DFT results

Cs2AgAuCd2Se4 in C2/m, monoclinic by PBEsol+D3 (remark: doubtful: it includes the strain energy of another functional's geometry) => ΔH_mix relative to CsAuCdSe2 (Cmme) and CsAgCdSe2 (Cmme) -1.208 meV per atom